Simulation summary

A nanosheet of VNICl3 (space group P-1) (1-layer slab) was studied in HISS, where its calculated bandgap equals 3.15 eV.
CdAl4As4Se (space group R3m) was studied in r2SCAN-L (remark: doubtful), where its electron effective mass m* equals 0.13 m_e.
Within HSE06, neutral antisite Sc on the In sublattice in ordered Sc0.5In0.5N (space group C2/c) (32-atom supercell, elemental reference states) (remark: doubtful: it includes the strain energy of another functional's geometry) is found to have a formation energy of -4.75 eV.
Within SOGGA, the Sr2Pt2Al3(100) surface (space group C2/m) (thickness t = 4.9 Å) (remark: doubtful) is found to have a work function φ of 2.34 eV.
Within LDA, the Mg2BN2Br(001) surface (space group C2/c) (thickness t = 12.2 Å) is found to have an IP of 6.19 eV.
Ag6AsPS6 (space group R3) was studied in rSCAN (remark: doubtful: it includes the strain energy of another functional's geometry), where its Ag3AsS3–Ag3PS3 mixing energy (R3c endmembers as reference) equals 0.185 meV atom⁻¹.
Within MVS, Si replacing Al (site 2 of 3) in Al2S3 (space group R-3) (sublattice concentration 1/16) is found to have a calculated largest energy gap near the Fermi level of 2.018 eV and a calculated energy gap between occupied and unoccupied states of 0.176 eV. Experimentally, undoped Al2S3 (wurtzite) has a band gap of 4.1 eV (298 K).
Within r2SCAN+rVV10, YFe4As2 (space group P42/mnm) is found to have a DOS within ~0.4 eV of EF of 0.482 states/eV per atom, a spin polarization P close to the Fermi level of -55.42 % and a largest local spin magnetic moment μ_spin of 2.796 Bohr magnetons.
Within PBEsol, Ti3Fe5RuSi3 (space group Imm2) is found to have a volume of 11.5 Å^3/atom.
Within LDA, Nb2W2S7Se (space group P1) is found to have a DOS within ~0.4 eV of EF of 0.507 states/eV per atom.
the Mg6Pt2Ag(10-10) surface (space group P-3m1) (thickness t = 15.9 Å) was studied in r2SCAN+SOC, where its work function φ equals 3.42 eV.
Within r2SCAN, Mn2Co5Ni (space group I4/mmm) is found to have a DOS within ~0.4 eV of EF of 0.827 states/eV per atom, a spin polarization P close to the Fermi level of -56.98 % and a largest local spin magnetic moment μ_spin of 3.523 Bohr magnetons.
Zr2TiPd4Sb4 (space group I-42m) was studied in PBEsol, where its hole effective mass (harmonic mean over directions) equals 0.576 m_e and its Zr3Pd4Sb4–Ti3Pd4Sb4 mixing energy (I-42m endmembers as reference) equals 5.579 meV atom⁻¹.
SrPtGa3 (space group Cmcm) was studied in r2SCAN+SOC (remark: doubtful: it includes the strain energy of another functional's geometry), where its heat of formation equals -0.75 eV per atom.
Within PBEsol, a neutral Cu vacancy (next to 3 Ag and 9 Cu) in CoAgCu3 (space group R3m) (supercell of 35 atoms) is found to have a DOS within ~0.4 eV of EF of 0.622 states/eV per atom, a spin polarization P close to the Fermi level of -50.02 %, a net spin magnetisation per cell of 10.58 Bohr magnetons and a largest local spin magnetic moment μ_spin of 1.629 Bohr magnetons.
the TiPtSi2(100) surface (space group Pmn21) (thickness t = 6.0 Å) was studied in r2SCAN+SOC, where its work function φ equals 4.58 eV.
A neutral N vacancy (site 1 of 4) in InB3N4 (space group P3m1) (32-atom cell, from the pure elements) was studied in LDA (remark: doubtful: it includes the strain energy of another functional's geometry), where its formation energy equals -1.24 eV.
Within PBEsol, Hf replacing Ca in CaPtAl2 (space group R3m) (sublattice concentration 1/8) is found to have a DOS within ~0.4 eV of EF of 0.430 states/eV per atom.
Within r2SCAN, Ca2Ti3PbO10 (space group P-1) is found to have an electron effective mass m* of 1.03 m_e.
Within SevenNet-0 (machine-learned potential), Sc3IrO (space group R-3c) is found to have a C44 of 70.62 GPa, a νH of 0.262, a longitudinal sound speed in the polycrystalline material of 4.991 km s⁻¹, a shear sound speed (polycrystalline) of 2.835 km s⁻¹ and a Debye temperature (elastic) of 377.0 K.
Within TASK, a (010) film of CaInBr3 (about 14 Å thick, with Tl for the outermost In) is found to have an electron affinity χ of 1.30 eV.
Within SOGGA, YPdGa (space group Pnma) (remark: doubtful: it includes the strain energy of another functional's geometry) is found to have a heat of formation of -0.91 eV per atom.
the Zr4NbN4(100) surface (space group I4/m) (thickness t = 7.1 Å) was studied in r2SCAN, where its specific surface energy equals 2.16 J/m2.
Within PET-MAD-S 1.6 (machine-learned potential), WMoC (space group Pca21) is found to have a modulus of rigidity (Hill average) of 113.8 GPa, a Young's modulus E in the Hill approximation of 302.6 GPa, a νH of 0.329, a longitudinal sound speed in the polycrystalline material of 5.864 km s⁻¹, a shear sound speed (polycrystalline) of 2.960 km s⁻¹ and a Debye temperature (elastic) of 426.5 K.
Ba2Mn2Rh2As3P (space group C2) was studied in PBEsol, where its ρ equals 7.127 g/cm³, its average nearest-neighbor distance equals 2.512 angstrom, its length of lattice vector a equals 5.669 angstrom, its unit-cell parameter b equals 12.26 angstrom, its unit-cell edge length c equals 5.674 angstrom and its conventional unit-cell parameter β equals 90.26 degrees.
Within HSE06, the hcp Ca(0001) surface (thickness t = 12.8 Å) (remark: doubtful) is found to have a DOS within ~0.2 eV of EF of 1.016 states/eV per atom.
Within PBE0, CsRb3Li4Si2O8 (space group P1) is found to have a calculated bandgap of 6.53 eV.
MnFe2Co2 (space group Fmmm) was studied in MEAM (force field), where its K0 equals 183 GPa.
Within SOGGA, CdO (space group Fm-3m) is found to have a DOS within ~0.2 eV of EF of 0.248 states/eV per atom and a mean Fermi velocity ⟨vF⟩ of 2.303 10⁵ m/s.
Within HSE06, the TiVMoCo(110) surface (space group F-43m) (thickness t = 8.4 Å) is found to have a work function φ of 4.62 eV.
the FeZn2(001) surface (space group I41/amd) (thickness t = 21.8 Å) was studied in PBEsol, where its calculated bandgap equals 0.00 eV.
Within HSE06, the Pt2CuGa(100) surface (space group I4/mmm) (thickness t = 7.9 Å) is found to have a calculated bandgap of 0.00 eV.